DFT results

When the decomposition of surface-bound MoOCl3 to surface-bound MoOCl2 and chlorine adatom on Mo(111) is calculated with RPBE//rev-vdW-DF2 (remark: it probably has a faster way to split; no saddle, as the path falls straight to the products; a reactant or product has no intact minimum; further bonds break past the saddle), the maximum energy along the proposed reaction path, relative to the gas-phase reactant is -4.24 eV.